Task: estimate the r2SCAN result for Ba₃O₂S in P3̄m1.
Answer: CBM effective mass 0.49 m₀

Q: What does LDA give for Ca2BN2Cl in R-3m?
A: The CBM effective mass is 0.44 m₀.

Task: estimate the PBEsol result for GeN3Cl in P21/m (remark: doubtful).
Answer: CBM effective mass 1.36 m₀

Q: What does rVV10 give for InSbSSe₂ in P3m1?
A: The CBM effective mass is 0.16 m₀.

Task: estimate the rev-vdW-DF2 result for LiSeAsS in Pm.
Answer: CBM effective mass 0.13 m₀

Q: What does vdW-DF-cx give for BiBa₂I in R3̄m?
A: The CBM effective mass is 0.18 m₀.

Task: estimate the MS2 result for AlAgCl₄ in I4̄.
Answer: CBM effective mass 0.56 m₀

Q: What does PBEsol give for PbMg3SeTe3 in Pmm2?
A: The CBM effective mass is 0.46 m₀.